Simulation summary

Formula	System	Theory	Remark	Result
Pt(111) with 0.9 Br per nm² on its terrace	etch step *PtBr + *Br → PtBr2(g) (the Pt is an adatom, and takes Br from the terrace), 1.07 nm² cell	RPBE//r2SCAN+rVV10	not checked against measurements; a higher saddle may lie on the way; its electronic state is in doubt	activation barrier 0.12 eV; reverse barrier (from the adsorbed products) 0.40 eV
hydroxylated m-ZrO2(-111) with 4.5 bridging OH/nm²	reaction O-H* + Mo(NMe2)4 → O-Mo(NMe2)3* + HNMe2 (Mo(NMe2)4 = tetrakis(dimethylamido)molybdenum), 1.33 nm² cell	HSE06-D3(BJ)//r2SCAN+rVV10	r2SCAN+rVV10 missed its lab check on barriers; a lower path may exist; includes a rearrangement of the surface; its electronic state is in doubt	activation barrier (from the adsorbed state) 0.71 eV
a-SiO2 with 4.1 OH/nm²	reaction O-H* + (O)2TaCl3* → (O)3TaCl2* + HCl (later ligand exchange; following O-H* + TaCl5 → O-TaCl4* + HCl and then O-H* + O-TaCl4* → (O)2TaCl3* + HCl; the grafted Ta is bonded to two O of the surface), 1.45 nm² cell	RPBE//r2SCAN+rVV10	r2SCAN+rVV10 missed its lab check on barriers; may be largely strain; one patch of a glass that a learned potential made	activation barrier 1.30 eV; reverse barrier (from the adsorbed products) 0.55 eV
clean rhodium (111) surface	reaction GaMe3 → GaMe2* + Me* (dissociative adsorption), 0.99 nm² cell	r2SCAN+rVV10	this method missed its lab check on barriers; no saddle was found; r2SCAN+rVV10's magnetism here may be an artefact	activation barrier (from the start of the path) 0.00 eV